Computed values

1. monoclinic AlPO4 (P21), (001) face, 4.5-Å-thick slab: PBE ionization energy 8.23 eV
2. rhombohedral V2CSi (R-3m), (11-20) face, 8.6-Å-thick slab: r²SCAN computed E_g 0.00 eV
3. CoAl, (110) film, about 8 Å thick: PBEsol DOS within ~0.2 eV of E_F 0.702 states/eV per atom
4. rhombohedral FePd (R-3m), (10-10) face, 6.2-Å-thick slab: MEAM (force field) surface energy 1.97 J m⁻²
5. rhombohedral In4GaP3As2 (R3m), (11-20) face, 6.2-Å-thick slab: PBEsol surface energy 0.64 J m⁻²
6. Al8C3Si3 (Cm): SCAN DOS within ~0.4 eV of E_F 0.166 states/eV per atom
7. CoSi, (001) film, about 9 Å thick, with Pd for the outermost Co: PBEsol DOS at E_F 0.352 states/eV per atom
8. orthorhombic Ni6InSnBiSb (Pmm2): r²SCAN (remark: doubtful: it includes the strain energy of another functional's geometry) energy of mixing ΔE_mix (reference states: Ni6In2BiSb and Ni6Sn2BiSb, both in space group Pmm2) -5.105 meV per atom